Simulation summary

Within r2SCAN meta-GGA, a neutral antimony vacancy defect in Al7P4Sb3 (space group R3) (periodic cell with 42 atoms) is found to have an avg. 1NN radial relaxation around the defect (+ outward, − inward) of -0.305 Å and a largest displacement of a host atom of 0.558 Å. A neutral Se-on-Te antisite (site 1 of 2) in W2Se3Te (space group P3m1) (36-atom cell) was studied in r2SCAN+rVV10, where its avg. 1NN radial relaxation around the defect (+ outward, − inward) equals -0.049 Å and its largest displacement of a host atom equals 0.052 Å. A neutral copper vacancy defect (site 2 of 2) in GaZnCu6 (space group P-6m2) (periodic cell with 24 atoms) was studied in r2SCAN meta-GGA, where its avg. 1NN radial relaxation around the defect (+ outward, − inward) equals -0.024 Å and its largest displacement of a host atom equals 0.083 Å. A neutral cobalt antisite on the palladium site in PdCo3N (space group Pm-3m) (periodic cell with 35 atoms) was studied in r2SCAN meta-GGA, where its avg. 1NN radial relaxation around the defect (+ outward, − inward) equals -0.068 Å and its largest displacement of a host atom equals 0.070 Å. Within HSE06 hybrid DFT, a neutral oxygen vacancy defect (site 5 of 5) in NbTaO5 (space group Cc) (periodic cell with 28 atoms) is found to have an avg. 1NN radial relaxation around the defect (+ outward, − inward) of 0.743 Å and a largest displacement of a host atom of 1.201 Å. A neutral strontium antisite on the platinum site (5-fold site) in Pt3RuSr2Ge4 (space group P-4m2) (periodic cell with 30 atoms) was studied in r2SCAN meta-GGA, where its avg. 1NN radial relaxation around the defect (+ outward, − inward) equals 0.359 Å and its largest displacement of a host atom equals 0.402 Å. Within r2SCAN meta-GGA, a neutral indium antisite on the arsenic site (site 6 of 7) in Al2In5As7 (space group P1) (periodic cell with 28 atoms) is found to have an avg. 1NN radial relaxation around the defect (+ outward, − inward) of 0.136 Å and a largest displacement of a host atom of 0.253 Å. A neutral Sc vacancy (6-fold site) in Sc3C2Sb (space group P63/mmc) (36-atom cell) was studied in r2SCAN meta-GGA, where its avg. 1NN radial relaxation around the defect (+ outward, − inward) equals 0.086 Å and its largest displacement of a host atom equals 0.098 Å. Within r2SCAN meta-GGA, a neutral F vacancy (5-fold site) in Ba2CuF6 (space group Cmce) (36-atom cell) is found to have an avg. 1NN radial relaxation around the defect (+ outward, − inward) of -0.060 Å and a largest displacement of a host atom of 0.559 Å. A neutral aluminum vacancy defect in AlBaGe (space group P-6m2) (periodic cell with 24 atoms) was studied in GGA-PBEsol, where its avg. 1NN radial relaxation around the defect (+ outward, − inward) equals -0.102 Å and its largest displacement of a host atom equals 0.130 Å. A neutral Zn-on-Ga antisite in Zn2Ga (space group I4/mmm) (27-atom cell) was studied in r2SCAN meta-GGA, where its avg. 1NN radial relaxation around the defect (+ outward, − inward) equals -0.001 Å and its largest displacement of a host atom equals 0.068 Å. A neutral Ti vacancy (site 2 of 2) in ZrTi2SnS8 (space group P3m1) (36-atom cell) was studied in r2SCAN+D3(BJ), where its avg. 1NN radial relaxation around the defect (+ outward, − inward) equals -0.130 Å. A neutral phosphorus antisite on the bismuth site in Ti2PBi (space group P63/mmc) (periodic cell with 32 atoms) was studied in r2SCAN meta-GGA, where its avg. 1NN radial relaxation around the defect (+ outward, − inward) equals -0.227 Å and its largest displacement of a host atom equals 0.227 Å. A neutral O vacancy in CdFe2O4 (space group I41/amd) (28-atom cell) was studied in r2SCAN meta-GGA, where its avg. 1NN radial relaxation around the defect (+ outward, − inward) equals -0.081 Å and its largest displacement of a host atom equals 0.474 Å. A neutral S-on-Se antisite in Pt2S2SeTe (space group P2/m) (24-atom cell) was studied in r2SCAN+rVV10, where its avg. 1NN radial relaxation around the defect (+ outward, − inward) equals -0.030 Å and its largest displacement of a host atom equals 0.080 Å. Within r2SCAN meta-GGA, a neutral nickel vacancy defect (site 1 of 3) in Ni4La2GeSi3 (space group P-4m2) (periodic cell with 30 atoms) is found to have an avg. 1NN radial relaxation around the defect (+ outward, − inward) of 0.068 Å and a largest displacement of a host atom of 0.129 Å.